| Compound | Space group | System | Theory | Remark | Result | expt. |
|---|---|---|---|---|---|---|
| clean Ir(111) | - | surface Ir atom (bonded to 9 Ir, and to N of the adsorbate; 0.1 Å above the adsorbate-free surface's top heavy atom; one of 3 alike) beside the adsorbed product of the step Ta(NMe2)5 → Ta(NMe2)4* + NMe2*, coverage 0.98 per nm² | r2SCAN ΔSCF on r2SCAN+rVV10 geometries | its lab check passed, but had no case like this; the product may have lower forms | binding energy of the Ir 4f7/2 photoemission line (zero at the Fermi level, calibrated using one measured line) 60.70 eV; Ir 4f7/2 relative binding energy (substrate line set to zero) -0.11 eV; initial-state contribution to the Ir 4f7/2 core-level shift relative to the substrate peak -0.21 eV; Ir 4f7/2 final-state shift vs. the substrate line 0.10 eV | - |
| Co | Fm-3m | (331) surface, unreconstructed, vicinal to (111) | LDA on rescaled PBEsol geometries | not checked against measurements | surface formation energy 3.11 J m-2 | Co (Fm-3m): mean surface energy = 2.282 J/m² (high temperature, near melting point) |
| BAs:Si (F-43m, [Si] = 2.3×10²¹ cm⁻³, 6.25% of the As sublattice) | - | periodic array of neutral dopants, at the undoped r2SCAN lattice | DFT (r2SCAN) | not checked against measurements | average linear lattice strain if the cell were allowed to relax -0.160 %; linear lattice dilation per unit dopant density -0.70 Å³; calculated energy gap change attributable purely to doping-induced lattice strain -0.005 eV | - |
| a-In–Ga–Zn–O with cation ratio In:Ga:Zn = 5:1:6 | - | O atom (bonded to 1 In and 3 Zn; 3.07 Å from the defect) (the higher in coupling of 2 such) at an O vacancy (charge 0; the missing O was bonded to 4 Zn; nearest metals Zn at 1.5 Å, Zn at 1.6 Å, Zn at 1.7 Å, Zn at 2.9 Å and Zn at 3.2 Å) | LAK on r2SCAN geometries | such values missed their lab check; a learned potential made the glass | nuclear quadrupole coupling constant C_Q of ¹⁷O 1.68 MHz | - |
| oxidation of the Si–Si bond in the silicon cluster model SiH₂(OH)-SiF₃ by HO₂⁻ in aqueous solution | - | 3 further explicit waters, etchant at 1 mol/L, an alternative to the lowest path found, multistep oxidation | DLPNO-CCSD(T)/CBS//B3LYP-D4 plus ωB97M-V/SMD solvation | this method missed its lab check | largest free energy barrier at 25 °C measured from the reactants or any preceding minimum 72.0 kJ/mol | - |
| GeO₂/Ge(001) | - | O atom (bonded to 1 H at 0.98 Å and 2 Ge at 1.89 to 2.04 Å; bonded to the added H; 0.5 Å into the amorphous GeO2 from the interface) at interstitial H (charge +1; 0.1 Å into the amorphous GeO2 from the interface) in a stack | r2SCAN ΔSCF on HSE06 geometries | atoms' shifts narrowly missed their lab check; one small model of the interface | ΔBE (O 1s, same atom, with defect minus without) 2.38 eV | - |
| rock salt magnesium monoxide | - | aluminum-on-magnesium substitution paired with a nitrogen-on-oxygen substitution, in its lowest form at each charge | DD-r2SCAN | not checked against measurements | defect relaxation volume for q = 0 -0.9 Å³; minimum dE_f/dε over defect orientations for biaxial tensile strain in the (001) plane, charge state 0 7 meV/%; upper bound over defect orientations of the formation energy change per unit tensile biaxial strain in the (001) plane, defect charge 0 17 meV/%; lowest slope of formation energy vs. tensile strain among defect orientations, uniaxial stress along [110], charge 0 3 meV/%; rate of change of the formation energy with uniaxial-stress tensile strain along [110], q = 0, highest value over orientations 8 meV/% | - |
| diamond cubic elemental silicon | Fd-3m, #227 | substitutional gold impurity paired with iron at an interstitial site, charge 0, spin 3/2, about Cs symmetry, nucleus: Si with 4 Si at 2.34 to 2.35 Å, 4.74 Å from the atom with the most spin, mean of 2 alike | hybrid DFT (HSE06) | - | spin density integrated over the atom's Voronoi cell 0.020 electrons; PAW-sphere s spin population of the atom 0.002 electrons; site-projected net spin of p character (PAW sphere) 0.008 electrons; d-orbital spin population in the atom's PAW sphere 0.001 electrons | - |